compound  symmetry  case  functional  remark  surface energy [J/m²]
trigonal ScIn2N3  P3m1  (11-20) surface plane, 7.0 Å thin film  PET-MAD-S 1.6 (machine-learned potential)  -  1.53
tetragonal SrAgIn2Sn  I4mm  (1 0 0) surface plane, 9.2 Å thin film  PET-OMat-S (machine-learned potential)  -  0.51
trigonal Ta2W  P-3m1  (0001) surface plane, 8.5 Å thin film  TM  doubtful: it includes the strain energy of another functional's geometry  3.38
InAlSbAs  P3m1  (11-20) surface, 17.3 Å film  N12  doubtful: it includes the strain energy of another functional's geometry  0.43